{"formula": "amorphous In-Ga-Zn-O (In:Ga:Zn = 4:2:3)", "case": "O atom (bonded to 3 In and 1 Zn; 3.17 Å from the defect) at interstitial H (charge +1; as a hydroxyl; nearest metals Zn at 2.4 Å, In at 2.5 Å, Zn at 2.5 Å, In at 2.6 Å and In at 2.6 Å)", "xc": "r2SCAN", "remark": "such values missed their lab check; a learned potential made the glass", "¹⁷O QCC (C_Q) [MHz]": -3.74, "electric-field-gradient (EFG) asymmetry η": 0.20}
{"formula": "non-crystalline Ga-Zn oxide of metal composition Ga:Zn = 1:5", "case": "O atom (bonded to 2 Ga and 1 Zn; 2.86 Å from the defect) at interstitial H (charge -1; as a hydroxyl; nearest metals Zn at 2.2 Å, Ga at 2.3 Å, Zn at 2.5 Å, Zn at 2.6 Å and Zn at 2.7 Å)", "xc": "r2SCAN", "remark": "such values missed their lab check; a learned potential made the glass; metals trap two of the electrons, and in HSE06 such forms are almost never as stable as charge +1; includes a lasting rearrangement of the glass", "¹⁷O QCC (C_Q) [MHz]": 4.81, "electric-field-gradient (EFG) asymmetry η": 0.59}
{"formula": "amorphous In-Zn oxide (In:Zn = 1:3)", "case": "O atom (bonded to 2 In and 2 Zn; 2.82 Å from the defect) at an O vacancy holding one H (charge +1; as H on metal; the missing O was bonded to 1 In and 3 Zn; nearest metals Zn at 1.9 Å, Zn at 1.9 Å, Zn at 2.5 Å, In at 2.7 Å and In at 3.3 Å)", "xc": "HSE06 on r2SCAN geometries", "remark": "such values missed their lab check; a learned potential made the glass; the structure isn't a minimum in HSE06", "¹⁷O QCC (C_Q) [MHz]": 3.42}
{"formula": "reduced-density amorphous InGaZnO4 (ρ = 5.24 g cm⁻³)", "case": "O atom (bonded to 3 In; 3.49 Å from the defect) at an O vacancy (charge +2; the missing O was bonded to 3 In and 1 Zn; nearest metals In at 2.4 Å, In at 2.6 Å, Zn at 2.8 Å, In at 3.2 Å and Zn at 3.3 Å)", "xc": "HSE06 on r2SCAN geometries", "remark": "such values missed their lab check; a learned potential made the glass; includes a lasting rearrangement of the glass", "¹⁷O QCC (C_Q) [MHz]": 6.28}
{"formula": "amorphous Ga2O3 (a-Ga2O3)", "case": "O atom (bonded to 3 Ga at 1.90 to 1.95 Å), defect-free, quenched sample 3", "xc": "r2SCAN with semicore states", "remark": "such values missed their lab check; a learned potential made the glass", "¹⁷O QCC (C_Q) [MHz]": 5.71}
{"formula": "amorphous In-Ga-Zn-O (In:Ga:Zn = 1:3:6)", "case": "O atom (bonded to 1 In and 2 Zn; 2.67 Å from the defect) at an O vacancy (charge +2; the missing O was bonded to 1 In, 2 Ga and 1 Zn; nearest metals Zn at 2.3 Å, In at 2.6 Å, Ga at 2.8 Å, Ga at 2.9 Å and Ga at 3.1 Å)", "xc": "HSE06 on r2SCAN geometries", "remark": "such values missed their lab check; a learned potential made the glass", "¹⁷O QCC (C_Q) [MHz]": 6.20}
{"formula": "amorphous In-Ga-Zn-O (In:Ga:Zn = 1:4:1)", "case": "O atom (bonded to 1 In and 2 Ga at 1.87 to 2.02 Å), defect-free, quenched sample 1", "xc": "r2SCAN", "remark": "such values missed their lab check; a learned potential made the glass", "¹⁷O QCC (C_Q) [MHz]": 7.09, "electric-field-gradient (EFG) asymmetry η": 0.19}
{"formula": "non-crystalline In-Ga oxide of metal composition In:Ga = 2:1", "case": "O atom (bonded to 1 In and 2 Ga; 3.53 Å from the defect) at interstitial H (charge -1; as a hydroxyl; nearest metals Ga at 2.4 Å, In at 2.5 Å, Ga at 2.6 Å, In at 2.6 Å and In at 2.7 Å)", "xc": "HSE06 on r2SCAN geometries", "remark": "such values missed their lab check; a learned potential made the glass; metals trap two of the electrons, and in HSE06 such forms are almost never as stable as charge +1", "¹⁷O QCC (C_Q) [MHz]": -3.67}
{"formula": "non-crystalline In-Ga oxide of metal composition In:Ga = 1:5", "case": "O atom (bonded to 3 Ga at 1.88 to 1.91 Å), defect-free, quenched sample 1", "xc": "r2SCAN with semicore states", "remark": "such values missed their lab check; a learned potential made the glass", "¹⁷O QCC (C_Q) [MHz]": 6.07}
{"formula": "amorphous In-Ga-Zn-O (In:Ga:Zn = 2:2:1)", "case": "O atom (bonded to 1 In, 1 Ga and 1 Zn; to 2 Ga and 1 Zn without the defect; 2.74 Å from the defect) at interstitial H (charge -1; as H on metal; nearest metals Ga at 1.6 Å, Ga at 2.4 Å, Zn at 2.5 Å, Zn at 3.0 Å and In at 3.5 Å)", "xc": "LAK on r2SCAN geometries", "remark": "such values missed their lab check; a learned potential made the glass; usually not the lowest form at this charge; includes a lasting rearrangement of the glass", "¹⁷O QCC (C_Q) [MHz]": -4.78}
{"formula": "amorphous In-Ga-Zn-O (In:Ga:Zn = 3:1:2)", "case": "O atom (bonded to 2 In and 1 Zn; 3.54 Å from the defect) at an O vacancy (charge 0; the missing O was bonded to 2 In and 2 Zn; nearest metals Zn at 1.7 Å, In at 2.0 Å, Zn at 2.3 Å, In at 2.5 Å and In at 3.2 Å)", "xc": "LAK on r2SCAN geometries", "remark": "such values missed their lab check; a learned potential made the glass; it may ionize in a larger cell", "¹⁷O QCC (C_Q) [MHz]": 3.12}
{"formula": "amorphous In-Ga-Zn oxide (In:Ga:Zn = 1:1:2)", "case": "O atom (bonded to 2 In and 1 Ga; 3.21 Å from the defect) at an O vacancy holding one H (charge -1; as H on metal; the missing O was bonded to 2 In and 2 Zn; nearest metals In at 1.7 Å, Zn at 1.9 Å, Zn at 2.0 Å, Zn at 2.6 Å and Zn at 3.3 Å)", "xc": "r2SCAN", "remark": "such values missed their lab check; a learned potential made the glass; it may ionize in a larger cell; metals trap two of the electrons, and in HSE06 such forms are almost never as stable as charge +1; includes a lasting rearrangement of the glass", "¹⁷O QCC (C_Q) [MHz]": 3.18, "electric-field-gradient (EFG) asymmetry η": 0.81}
{"formula": "amorphous In-Ga-Zn-O (In:Ga:Zn = 5:1:6)", "case": "O atom (bonded to 3 In and 1 Zn at 2.11 to 2.14 Å), defect-free, quenched sample 4", "xc": "r2SCAN with semicore states", "remark": "such values missed their lab check; a learned potential made the glass", "¹⁷O QCC (C_Q) [MHz]": -3.68}
{"formula": "amorphous In-Ga-Zn oxide (In:Ga:Zn = 3:2:1)", "case": "O atom (bonded to 1 In, 1 Ga and 1 Zn; 3.27 Å from the defect) at an O vacancy holding two H (charge +2; as one H on metal and a hydroxyl; the missing O was bonded to 2 In and 1 Zn; nearest metals In at 1.9 Å, Zn at 2.3 Å, In at 2.6 Å, Ga at 2.9 Å and Ga at 3.3 Å)", "xc": "r2SCAN", "remark": "such values missed their lab check; a learned potential made the glass", "¹⁷O QCC (C_Q) [MHz]": 6.17, "electric-field-gradient (EFG) asymmetry η": 0.21}
{"formula": "amorphous In-Ga-Zn-O (In:Ga:Zn = 10:1:1)", "case": "O atom (bonded to 4 In; 3.56 Å from the defect) at an O vacancy (charge 0; the missing O was bonded to 3 In; nearest metals In at 2.0 Å, In at 2.1 Å, In at 2.3 Å, In at 2.9 Å and Zn at 3.2 Å)", "xc": "LAK on r2SCAN geometries", "remark": "such values missed their lab check; a learned potential made the glass; it may ionize in a larger cell", "¹⁷O QCC (C_Q) [MHz]": 1.33}
{"formula": "non-crystalline Ga-Zn oxide of metal composition Ga:Zn = 1:2", "case": "O atom (bonded to 1 Ga and 2 Zn; 2.84 Å from the defect) at an O vacancy holding two H (charge 0; as two H on metals; the missing O was bonded to 2 Ga and 1 Zn; nearest metals Ga at 1.8 Å, Zn at 2.0 Å, Zn at 2.5 Å, Zn at 2.6 Å and Zn at 3.5 Å)", "xc": "LAK on r2SCAN geometries", "remark": "such values missed their lab check; a learned potential made the glass; includes a lasting rearrangement of the glass", "¹⁷O QCC (C_Q) [MHz]": 4.14}
{"formula": "amorphous In-Ga-Zn-O (In:Ga:Zn = 1:2:1)", "case": "O atom (bonded to 2 In, 1 Ga and 1 Zn at 1.81 to 2.34 Å), defect-free, quenched sample 2", "xc": "LAK on r2SCAN geometries", "remark": "such values missed their lab check; a learned potential made the glass", "¹⁷O QCC (C_Q) [MHz]": -2.95}
{"formula": "amorphous In-Ga-Zn-O (In:Ga:Zn = 2:1:1)", "case": "O atom (bonded to 1 In, 1 Ga and 1 Zn; 3.27 Å from the defect) at interstitial H (charge +1; as a hydroxyl; nearest metals In at 2.6 Å, In at 2.7 Å, In at 2.7 Å, Zn at 2.8 Å and Ga at 3.2 Å)", "xc": "LAK on r2SCAN geometries", "remark": "such values missed their lab check; a learned potential made the glass", "¹⁷O QCC (C_Q) [MHz]": 5.57}
{"formula": "amorphous In-Ga-Zn-O (In:Ga:Zn = 3:1:1)", "case": "O atom (bonded to 2 In and 2 Zn; 2.62 Å from the defect) at interstitial H (charge +1; as a hydroxyl; nearest metals In at 2.6 Å, Zn at 2.7 Å, In at 2.7 Å, Ga at 2.7 Å and In at 2.8 Å)", "xc": "LAK on r2SCAN geometries", "remark": "such values missed their lab check; a learned potential made the glass; the sign means little, as η is near 1", "¹⁷O QCC (C_Q) [MHz]": 2.83}
{"formula": "amorphous In-Ga-Zn-O (In:Ga:Zn = 1:3:2)", "case": "O atom (bonded to 1 In and 3 Zn; 2.68 Å from the defect) at an O vacancy holding one H (charge +1; as H on metal; the missing O was bonded to 1 Ga and 3 Zn; nearest metals Ga at 1.7 Å, Zn at 2.1 Å, Zn at 2.1 Å, Zn at 2.3 Å and Ga at 3.0 Å)", "xc": "HSE06 on r2SCAN geometries", "remark": "such values missed their lab check; a learned potential made the glass; the sign means little, as η is near 1", "¹⁷O QCC (C_Q) [MHz]": -2.54}
{"formula": "amorphous In-Ga-Zn oxide (In:Ga:Zn = 4:1:1)", "case": "O atom (bonded to 4 In; 3.31 Å from the defect) at interstitial H (charge -1; as H on metal; nearest metals In at 1.9 Å, Zn at 2.0 Å, In at 2.0 Å, Ga at 3.2 Å and In at 3.5 Å)", "xc": "HSE06 on r2SCAN geometries", "remark": "such values missed their lab check; a learned potential made the glass; usually not the lowest form at this charge", "¹⁷O QCC (C_Q) [MHz]": 2.63}
{"formula": "non-crystalline In-Ga oxide of metal composition In:Ga = 1:1", "case": "O atom (bonded to 1 In and 3 Ga; 2.66 Å from the defect) at an O vacancy holding two H (charge 0; as two H on metals; the missing O was bonded to 1 In and 2 Ga; nearest metals Ga at 1.8 Å, In at 2.1 Å, Ga at 2.9 Å, Ga at 3.0 Å and Ga at 3.3 Å)", "xc": "HSE06 on r2SCAN geometries", "remark": "such values missed their lab check; a learned potential made the glass; includes a lasting rearrangement of the glass", "¹⁷O QCC (C_Q) [MHz]": 2.86}
{"formula": "amorphous In-Ga-Zn oxide (In:Ga:Zn = 5:1:3)", "case": "O atom (bonded to 3 In and 1 Zn at 2.08 to 2.35 Å), defect-free, quenched sample 2", "xc": "r2SCAN with semicore states", "remark": "such values missed their lab check; a learned potential made the glass; the sign means little, as η is near 1", "¹⁷O QCC (C_Q) [MHz]": -2.67}
{"formula": "amorphous In-Ga-Zn-O (In:Ga:Zn = 2:3:1)", "case": "O atom (neighbours Ga at 1.85 Å (which has 4 O), Ga at 1.91 Å (4 O), In at 2.29 Å (5 O); 1.82 Å from the defect) at an O vacancy (charge +2; the missing O was bonded to 1 In, 2 Ga and 1 Zn; nearest metals Ga at 1.9 Å, Ga at 2.2 Å, Zn at 2.3 Å, In at 2.7 Å and Ga at 3.0 Å)", "xc": "HSE06 on r2SCAN geometries", "remark": "such values missed their lab check; a learned potential made the glass", "¹⁷O QCC (C_Q) [MHz]": 5.13, "electric-field-gradient (EFG) asymmetry η": 0.06}
{"formula": "non-crystalline In-Ga oxide of metal composition In:Ga = 1:2", "case": "O atom (bonded to 3 In and 1 Ga; 3.63 Å from the defect) at interstitial H (charge +1; as a hydroxyl; nearest metals Ga at 2.4 Å, Ga at 2.5 Å, In at 2.6 Å, In at 2.9 Å and In at 3.1 Å)", "xc": "HSE06 on r2SCAN geometries", "remark": "such values missed their lab check; a learned potential made the glass", "¹⁷O QCC (C_Q) [MHz]": 2.82}
{"formula": "non-crystalline In-Zn oxide of metal composition In:Zn = 2:1", "case": "O atom (bonded to 1 In and 2 Zn; 1.71 Å from the defect) at interstitial H (charge -1; as a hydroxyl; nearest metals In at 2.6 Å, Zn at 2.7 Å, In at 2.7 Å, In at 2.7 Å and Zn at 2.8 Å)", "xc": "r2SCAN", "remark": "such values missed their lab check; a learned potential made the glass; it may ionize in a larger cell; metals trap two of the electrons, and in HSE06 such forms are almost never as stable as charge +1", "¹⁷O QCC (C_Q) [MHz]": 3.68, "electric-field-gradient (EFG) asymmetry η": 0.74}
{"formula": "non-crystalline In-Ga oxide of metal composition In:Ga = 3:1", "case": "O atom (bonded to 2 In and 1 Ga; 2.91 Å from the defect) at an O vacancy holding two H (charge 0; as two H on metals; the missing O was bonded to 1 In and 2 Ga; nearest metals Ga at 1.9 Å, Ga at 2.0 Å, In at 2.3 Å, In at 3.2 Å and Ga at 3.2 Å)", "xc": "r2SCAN", "remark": "such values missed their lab check; a learned potential made the glass", "¹⁷O QCC (C_Q) [MHz]": 4.74, "electric-field-gradient (EFG) asymmetry η": 0.16}
{"formula": "non-crystalline In-Zn oxide of metal composition In:Zn = 1:5", "case": "O atom (neighbours Zn at 2.00 Å (which has 4 O), Zn at 2.00 Å (3 O), Zn at 2.03 Å (4 O), In at 2.19 Å (6 O); 2.61 Å from the defect) at interstitial H (charge -1; as H on metal; nearest metals Zn at 1.7 Å, Zn at 1.7 Å, In at 2.7 Å, In at 3.0 Å and Zn at 3.0 Å)", "xc": "r2SCAN", "remark": "such values missed their lab check; a learned potential made the glass; usually not the lowest form at this charge", "¹⁷O QCC (C_Q) [MHz]": 1.95, "electric-field-gradient (EFG) asymmetry η": 0.74}
{"formula": "amorphous In-Ga-Zn-O (In:Ga:Zn = 2:1:2)", "case": "O atom (bonded to 2 In, 1 Ga and 1 Zn; 3.21 Å from the defect) at interstitial H (charge -1; as H on metal; nearest metals In at 1.9 Å, In at 2.0 Å, Zn at 3.1 Å, Zn at 3.3 Å and Zn at 3.5 Å)", "xc": "r2SCAN", "remark": "such values missed their lab check; a learned potential made the glass; usually not the lowest form at this charge; includes a lasting rearrangement of the glass", "¹⁷O QCC (C_Q) [MHz]": -1.78, "electric-field-gradient (EFG) asymmetry η": 0.61}
{"formula": "amorphous In2O3 (a-In2O3)", "case": "O atom (bonded to 3 In; 2.47 Å from the defect) at interstitial H (charge -1; as H on metal; nearest metals In at 2.0 Å, In at 2.0 Å, In at 2.6 Å, In at 2.8 Å and In at 3.4 Å)", "xc": "HSE06 on r2SCAN geometries", "remark": "such values missed their lab check; a learned potential made the glass; usually not the lowest form at this charge", "¹⁷O QCC (C_Q) [MHz]": 3.87}
{"formula": "non-crystalline Ga-Zn oxide of metal composition Ga:Zn = 2:1", "case": "O atom (bonded to 2 Ga and 1 Zn; 3.92 Å from the defect) at an O vacancy (charge 0; the missing O was bonded to 3 Ga; nearest metals Ga at 1.4 Å, Ga at 1.6 Å, Ga at 2.3 Å, Ga at 3.4 Å and Zn at 3.4 Å)", "xc": "HSE06 on r2SCAN geometries", "remark": "such values missed their lab check; a learned potential made the glass", "¹⁷O QCC (C_Q) [MHz]": 6.33}
{"formula": "amorphous In-Zn oxide (In:Zn = 5:1)", "case": "O atom (bonded to 3 In at 2.05 to 2.14 Å), defect-free, quenched sample 2", "xc": "r2SCAN", "remark": "such values missed their lab check; a learned potential made the glass", "¹⁷O QCC (C_Q) [MHz]": 5.13, "electric-field-gradient (EFG) asymmetry η": 0.26}